First-principles data

With r2SCAN, we obtain for HfRuIrAl (F-43m, #216) (remark: without LO-TO splitting) a top zone-centre optical mode of 286 cm^-1.
Calculations on HgAsOSe (C2, #5) with PBEsol yield an avg. NN distance at the As site (4 neighbors) of 2.251 Å.
With PET-OMat-S (machine-learned potential), we obtain for BePbZn2S4 (I-42m, #121) a volume of 21.3 Å3/atom.
With PBEsol, we obtain for Tl2SiCl6 (Fm-3m) a bulk modulus B0 of 19 GPa.